Simulation summary

When the band of the C-C stretch of CH3 bonded to C (mixed with the Si-O stretch of O bonded to C and Si; O-C stretch of CH2 bonded to C and O; one mode per cell) at the reacting site after the step O-H* + SiMe3(OEt) → O-SiMe2(OEt)* + CH4 on low-cristobalite SiO2(101) (single-silanol coverage: 4.9 nm⁻²) (cell area 1.6 nm²) is calculated with r2SCAN+rVV10 (remark: the product may have lower forms), the average length of the stretching bonds is 1.507 Å, the Cartesian spring constant between the bonded atoms along the internuclear axis is 20.2 eV/Å² and the share of the assigned vibration in the band is 28 %.